When the $\mathrm{Va_{Co}}^{0}$ defect (site 1 of 3) in intermetallic V$_3$Co$_5$ in Cmmm, #65 (vanadium-rich, 32 atoms/cell) is calculated with SevenNet-0 (machine-learned potential), the formation energy is 1.30 eV.
We ran BEEF-vdW on a neutral Ni vacancy (site 1 of 2) in CoNi2Cu in I-4m2 (36-atom cell, from the pure elements) (remark: doubtful: it includes the strain energy of another functional's geometry) and found that its formation energy is 1.16 eV.